| crystal | space group | case | theory | remark | result | measured |
|---|---|---|---|---|---|---|
| GeSi₃O₈ | No. 115 | under 6 GPa pressure | SevenNet-0 (machine-learned potential) | - | V/N 17.5 Å3/atom | - |
| MnFe₂Co | No. 65 | (100) in-plane biaxial strain of +4.5%, no out-of-plane cell relaxation | SCAN | - | electronic density of states near the Fermi level (within about 0.2 eV) 0.793 states/eV per atom; average Fermi velocity 3.476 10⁵ m/s; spin polarisation of the electronic states near the Fermi level -42.70 %; maximum atom-resolved spin moment 3.077 Bohr magnetons | - |
| ZrTaHf₂N₄ | No. 166 | - | PET-OMAD-S (machine-learned potential) | - | heat of formation -1.75 eV atom⁻¹ | - |
| CsRbAg₂F₆ | No. 123 | 67% unlike-species pairs, P4/mmm ordering | DFT-PBEsol | doubtful: the cells may differ in a second way, such as a distortion that only some of them made, so their differences needn't come from the stated change | V/N 16.6 Å3/atom | - |
| Ta₂NbMoP₄ | No. 25 | - | DFT (r2SCAN) | - | crystal density 9.045 g/cc; average nearest-neighbor distance 2.500 Å; a-axis length 3.302 Å; b 6.557 Å; lattice parameter c 5.721 Å; average Nb-site bond length (6 nearest neighbors) 2.510 Å | - |
| Ga3AlIn2N6 | P31m | +3% uniaxial strain along [1-100] | DFT-PBEsol | - | V/N 12.6 Å3/atom | - |
| B3 ZnO | - | - | HSE06@PBE | - | calculated energy gap 2.36 eV | band gap = 3.27 eV (zinc blende) |
| WGeSi₂O₈ | No. 12 | +0.5% axial strain in the [010] direction | DFT-PBEsol | - | d_max from W to its first coordination shell 1.977 Å; average transverse strain -0.147 % | - |
| KLaHf₂O₆ | No. 25 | - | MACE-MPA-0 (machine-learned potential) | - | compression modulus 144 GPa | - |
| SnBr₄ | No. 14 | under 4 GPa pressure | GLLB-SC | - | hole conductivity effective mass (directional harmonic mean) 0.824 m₀ | - |
| AgInSn | I4mm | - | MACE-MPA-0 (machine-learned potential) | - | elastic modulus C11 65.91 GPa; elastic modulus C12 40.60 GPa; elastic modulus C13 37.60 GPa; elastic modulus C33 54.19 GPa; elastic modulus C44 -1.49 GPa | - |
| Ta₂Mo | No. 164 | - | PET-OMAD-S (machine-learned potential) | - | heat of formation -0.10 eV atom⁻¹ | - |
| Ta₂ZrN₃ | No. 189 | - | PET-OMAD-S (machine-learned potential) | - | modulus of rigidity (Hill average) 162.6 GPa; Hill Young's modulus EH 406.6 GPa; elastic modulus C11 446.1 GPa; elastic modulus C12 193.1 GPa; elastic modulus C13 142.6 GPa; elastic modulus C33 605.1 GPa | - |
| Sr3AsSb | Pm-3m | at 2 GPa | revTPSS | - | conduction-band effective mass 0.06 m₀ | - |
| MoSe₂ | - | ultrathin sheet | hybrid DFT (HSE06) | - | calculated lowest direct bandgap 2.062 eV | - |
| WHfO₄ | No. 65 | lattice fixed to that of WTiO₄ | DFT-PBEsol | - | electronic density of states near the Fermi level (within about 0.2 eV) 0.541 states/eV per atom | - |
| Al₂PAs | No. 160 | - | r²SCAN+D3(BJ) | - | heat of formation -0.66 eV atom⁻¹ | - |
| TiHfGe₂Si₂ | No. 5 | - | DFT-PBE | - | electronic density of states near the Fermi level (within about 0.2 eV) 0.338 states/eV per atom | - |
| TiTaCSi | No. 160 | - | DFT-PBEsol | - | calculated energy gap 0.00 eV | - |
| WTiS3Te | P3m1 | - | DFT (LDA) | - | total magnetic moment per atom 0.00 μB/atom | - |
| WTiV₂O₈ | No. 12 | - | PET-OMat-S (machine-learned potential) | - | compression modulus 196 GPa | - |
| Sn₃Si₄C₅Ge₂ | No. 8 | under 4.5 GPa pressure | DFT (r2SCAN) | - | electronic density of states near the Fermi level (within about 0.4 eV) 0.138 states/eV per atom | - |
| NiCu₂Al | No. 10 | -1% biaxial strain parallel to (001) | DFT-PBE | - | electronic density of states near the Fermi level (within about 0.2 eV) 0.446 states/eV per atom; average Fermi velocity 5.406 10⁵ m/s; elastic strain energy 2.624 meV atom⁻¹ | - |
| Li₂MoFe₃O₈ | No. 36 | - | PBE+U | - | total magnetic moment per atom 0.29 μB/atom | - |